ωB97M-V/C-PCM//B3LYP-D4 run on the aqueous cleavage of the Si-Si bond of SiH3-SiH3 (a cluster model of silicon) by water, 4 further explicit waters, in pure water, an alternative to the lowest path found, direct path with no adduct (remark: this method missed its lab check) finished: Gibbs free energy barrier at 25 °C (largest rise from the reactants or any preceding minimum) = 143.7 kJ/mol
rev-vdW-DF2 run on SiH2CH2CHCH2* → SiHCH2CHCH2* + H* on the Ni/Si-terminated NiSi(010) surface (lattice parameters b < a < c) finished: length of the breaking Si-H bond in the transition state = 2.52 angstrom, magnitude of the imaginary vibrational wavenumber at the saddle point, slab kept rigid = 465 cm^-1, net adsorbate charge at the transition state from Bader analysis = -1.06 e, ZPE(TS) − ZPE(reactant state) = -0.08 eV
detailed balance with unit sticking on r2SCAN+rVV10//rev-vdW-DF2 run on CH2CHCHCH2 adsorbate on the Hf/N-terminated HfN(100) facet (remark: the same calculation in rev-vdW-DF2 missed its lab check on binding energies) finished: log10 of the desorption rate constant in s⁻¹ at 200 °C = -13.5, log10 of the desorption rate constant in s⁻¹ at 300 °C = -8.1, log10 of the desorption rate constant in s⁻¹ at 400 °C = -4.3
DD-PBE0 on HSE06 geometries run on indium(III) phosphide (InP), nearest-neighbor C_P–V_P pair, charge +1, spin 1/2, about Cs symmetry, nucleus: In with 4 P at 2.55 to 2.58 Å, 4.1 Å from the atom with the most spin (remark: this charge is never the stable one) finished: spin density integrated over the atom's Voronoi cell = 0.009 electrons
r2SCAN run on amorphous InGaO_x (In/Ga = 1/5), Ga atom (with a share of the trapped electrons; neighbours O at 1.80, 1.92 and 2.10 Å; nearest metal Ga at 2.45 Å; 1.82 Å from the defect) at an O vacancy holding one H (charge -1; as H on metal; the missing O was bonded to 1 In and 2 Ga; nearest metals Ga at 1.3 Å, Ga at 1.8 Å, In at 2.4 Å, Ga at 3.1 Å and Ga at 3.6 Å) (remark: not checked against measurements; a learned potential made the glass; the structure isn't a minimum in HSE06; it may ionize in a larger cell; metals trap two of the electrons, and in HSE06 such forms are almost never as stable as charge +1; without the cell's charged background, about 0.2 eV higher per unit of positive charge; with the core hole its sign may differ) finished: initial-state ΔBE(Ga 1s) vs. the Ga mean in the defect-free film = -1.00 eV, initial-state Ga 1s core-level shift (CLS) from the same atom's binding energy in the pristine structure = -0.55 eV
transition-state theory with Eckart tunneling on PW6B95-D3(BJ)//ωB97X-D3(BJ) run on the gas-phase ligand exchange Rh(EtCp)(CO)2 + AlCl3 → RhCl(CO)2 + Al(EtCp)Cl2 (remark: not checked against measurements; in ωB97M-V at 300 °C it's limited by the products' separation, so only an upper bound) finished: log10 of the high-pressure-limit rate constant (cm³ molecule⁻¹ s⁻¹) at 100 °C = -27.7, log10 of the high-pressure-limit rate constant (cm³ molecule⁻¹ s⁻¹) at 200 °C = -23.6, log10 of the high-pressure-limit rate constant (cm³ molecule⁻¹ s⁻¹) at 300 °C = -20.9, log10 of the high-pressure-limit rate constant (cm³ molecule⁻¹ s⁻¹) at 400 °C = -19.0
HSE06 run on CaF2 (space group Fm-3m), interstitial Ar, in the lowest form on its migration path (remark: not checked against measurements) finished: isotropic elastic dipole in charge state 0 (positive for lattice expansion) = 11.7 eV
r2SCAN+rVV10 run on amorphous SiOₓ with x = 1.75 (modelled as Si40O70), reaction Si-Si + H2 → Si-H + H-Si of one molecule with one Si-Si bond, at one 2.37 Å bond picked for a low transition state and for a low product, with the attacked Si bonded to 3 O and 1 Si, and the leaving Si to 3 O and 1 Si at angles of 107°, 110° and 112° to the bond (remark: this method missed its lab check on reaction energies; the glass is a bond-switching model) finished: Gibbs energy of reaction Δ_rG (25 °C, all partial pressures 1 bar) = 0.40 eV, Gibbs energy of reaction Δ_rG (400 °C, all partial pressures 1 bar) = 0.92 eV, Gibbs energy of reaction Δ_rG (900 °C, all partial pressures 1 bar) = 1.61 eV
r2SCAN run on InGaZnO4 (space group P2/m), Al on Zn's site next to a vacancy of Zn, with its cations ordered, net spin 1 μB at charge +2 and 0 μB at charge +1 (remark: one charge is never the lowest (negative U)) finished: total mass-weighted distortion ΔQ (+2/+1) = 3.34 amu^½ Å, largest atomic displacement between the +2 and +1 charge states = 0.31 angstrom
r2SCAN ΔSCF on r2SCAN+rVV10 geometries run on hydroxylated w-ZnO(0001) with a bridging OH coverage of 5.6 nm⁻², surface Zn atom (bonded to 4 O; 1.3 Å below the adsorbate-free surface's top heavy atom) beside intact adsorbed H2S, at a coverage of 0.92/nm² (remark: its lab check passed, but had no case like this; the slab has an unscreened polarization field; at best metastable, as a reacted form is lower; a bond of the surface opens) finished: relaxation contribution to the Zn 2p3/2 chemical shift with respect to the substrate peak = 0.21 eV
LAK on r2SCAN geometries run on amorphous InGaO_x (In/Ga = 3/1), In atom (bonded to 5 O; 3.40 Å from the defect) at an O vacancy holding two H (charge +2; as one H on metal and a hydroxyl; the missing O was bonded to 3 In and 1 Ga; nearest metals In at 2.1 Å, Ga at 2.2 Å, In at 2.2 Å, In at 2.5 Å and In at 3.4 Å) (remark: such values missed their lab check, which had only other elements; a learned potential made the glass) finished: nuclear quadrupole interaction constant C_Q(¹¹⁵In) = 282 MHz
PBEsol on r2SCAN+rVV10 geometries run on In-doped rutile TiO2 with 2 In replacing Ti and 1 O vacancy per 16 formula units, energetically most favorable arrangement found, stress-free (P1), referred to the ideal rutile cell with a ≤ b (remark: not checked against measurements; the rutile cell can't hold a distortion that may lower it) finished: ⟨Z*_aa⟩ of Ti = 5.63 e, average Z*_bb(Ti) = 5.63 e, avg. Ti Born effective charge (BEC, cc component) = 6.86 e, ⟨Z*_aa⟩ of In = 3.74 e, average Z*_bb(In) = 3.71 e, avg. In Born effective charge (BEC, cc component) = 3.96 e
HSE06 run on gallium(III) nitride (GaN), nearest-neighbor Mn_Ga–F_i pair, ground-state structure at each charge state q (remark: not checked against measurements) finished: defect level E(0/-1) − E_v, hydrostatic strain with ΔV/V₀ = -1.5% = 1.142 eV, defect level E(0/-1) − E_v, hydrostatic strain with ΔV/V₀ = +1.5% = 1.060 eV, ε(0/-1) − E_VBM at -2% biaxial (001) strain = 1.190 eV, ε(0/-1) − E_VBM at +2% biaxial (001) strain = 0.878 eV, (0/-1) charge transition level above the VBM at -1% strain under uniaxial stress along [100], most favorable defect orientation = 1.089 eV, (0/-1) charge transition level above the VBM at +1% strain under uniaxial stress along [100], most favorable defect orientation = 1.041 eV
HSE06 run on silicon (Si), point defect Ti_i, charge 0, spin 1, about C3v symmetry, nucleus: Si with 4 Si at 2.35 to 2.36 Å, 4.52 Å from the atom with the most spin, mean of 3 alike (remark: the ground state is unsure) finished: spin density integrated over the atom's Voronoi cell = 0.002 electrons, atomic s spin population ρ_s (PAW sphere) = -0.002 electrons, local p-channel spin population (PAW-sphere projection) = -0.003 electrons, atomic d spin population ρ_d (PAW sphere) = 0.002 electrons
r2SCAN run on Al/Ta co-substituted Pca2₁ Hf0.5Zr0.5O2 (Al on 6.25% of cation sites, Ta on 6.25% of cation sites), uniform cation-plane-crossing switching path through Pbcm (oxygen crosses), (001) film, ε_biax = 0%, one quasirandom Hf14Zr14Al2Ta2O64 cell (remark: not checked against measurements) finished: activation barrier for ferroelectric switching = 166.3 meV per formula unit, energy of the polarization-reversed state with respect to the starting state, for a fixed dopant arrangement = 2.7 meV per formula unit, spontaneous polarization P_s (half the switched charge along c) = 76.6 μC/cm2
PBEsol on HSE06 geometries run on HZO (HfZrO4) (space group Pc, monoclinic), nearest-neighbor W_Hf–V_Zr pair, polar orthorhombic phase, Hf and Zr in alternate (001) planes, charge -1, spin 1/2, about C1 symmetry, nucleus: W with 7 O at 1.82 to 2.38 Å, part of the defect, 4.86 Å from the atom with the most spin (remark: transition-metal guests' couplings missed their lab check; this charge is never the stable one; the PAW potential made test molecules' isotropic parts too large; the isotropic part lacks core polarization) finished: A_iso(¹⁸³W) = -0.38 MHz
RPBE run on Mg-segregated Cu(111)/3C-SiC(-1-1-1) coincidence interface, C-terminated, area per solute 0.72 nm², supercell with 13:9 surface cells, rotation angle 13.9°, in-plane strains in SiC of -1.4% and -1.4% (remark: not checked against measurements; an idealized interface, with no sites tried inside the SiC) finished: ΔE_seg for the most stable segregation site, bulk Cu substitutional reference (negative = attractive) = -0.90 eV
optB86b-vdW on r2SCAN geometries run on iridium monosilicide (IrSi) (space group Pnma, orthorhombic), point defect Pd_Ir, rich limits from the elemental reference phases or the onset of spontaneous vacancy formation, neglecting secondary compound phases (remark: not checked against measurements) finished: solution energy of Pd under Ir-rich conditions, relative to bulk Pd = -0.14 eV, solution energy of Pd under Si-rich conditions, relative to bulk Pd = -1.44 eV
DD-PBE0 on HSE06 geometries run on β-gallia (space group C2/m, monoclinic), nearest-neighbor Ca_Ga–Fe_Ga pair, charge -1, spin 5/2, on the Ga site with 6 O at a mean 2.00 Å and the Ga site with 6 O at a mean 2.00 Å, about C1 symmetry, nucleus: Ca with 6 O at 2.16 to 2.31 Å, part of the defect, 3.08 Å from the atom with the most spin finished: quadrupole coupling constant e²qQ/h of ⁴³Ca = -2.83 MHz, spin density integrated over the atom's Voronoi cell = 0.000 electrons
optB88-vdW//rev-vdW-DF2 run on the reaction SiClI3* → SiClI2* + I* on Si-terminated HfSi(210) (axes b < c < a) (remark: the same calculation in rev-vdW-DF2 missed its lab check; it probably has a faster way to split) finished: TS energy vs. gas-phase reactant = -3.12 eV
PBEsol on rescaled r2SCAN geometries run on rhenium (Re) (space group P63/mmc, hexagonal), free-standing (0001) slab, 2.9 nm thick,, 13-layer slab (remark: not checked against measurements) finished: per-atom excess energy E_exc vs. bulk (0 K) = 0.188 eV atom⁻¹, surface excess energy based on nominal area at 0 K = 2.98 J m⁻²
PBEsol on HSE06 geometries run on 4H-silicon carbide, nearest-neighbor Cl_C–Ti_Si pair, 4H polytype, charge 0, spin 1/2, on the quasi-cubic site of C and the quasi-cubic site of Si, about Cs symmetry, nucleus: Si with 4 C at 1.83 to 1.90 Å, 3.23 Å from the atom with the most spin, mean of 2 alike (remark: the ground state is unsure; the isotropic part lacks core polarization) finished: isotropic HFCC of ²⁹Si = -15.9 MHz, anisotropic ²⁹Si hyperfine constant b (A∥ = a + 2b) = -0.93 MHz
r2SCAN run on single interstitial Ta atom in a-Ta39Al14N47, relaxed from the largest voids, site-averaged (remark: this method missed its lab check; a learned potential made the glass; single hops understate the barrier to diffusion) finished: lowest hopping barrier (single jump) = 1.85 eV, solution energy at the saddle point of the lowest-barrier hop, relative to bulk Ta = 3.19 eV
PBEsol on HSE06 geometries run on amorphous InGaZn4O7 capped with amorphous HfO2, N on O's site with added H (charge 0; 6.8 Å into the amorphous InGaZn4O7 from the interface; nearest its centre are H at 0.5 Å, N at 0.5 Å and Ga at 2.0 Å) in a stack (remark: atoms' shifts narrowly missed their lab check; one small model of the interface) finished: initial-state Ga 2p XPS shift produced by the defect at a single atomic site 2.0 Å from its center = 0.04 eV, initial-state Ga 2p XPS shift produced by the defect at a single atomic site 2.1 Å from its center = 0.06 eV, initial-state Zn 2p XPS shift produced by the defect at a single atomic site 2.2 Å from its center = 0.11 eV, initial-state O 1s XPS shift produced by the defect at a single atomic site 2.6 Å from its center = 0.04 eV, initial-state O 1s XPS shift produced by the defect at a single atomic site 2.7 Å from its center = -0.06 eV, initial-state Ga 2p XPS shift produced by the defect at a single atomic site 2.9 Å from its center = 0.11 eV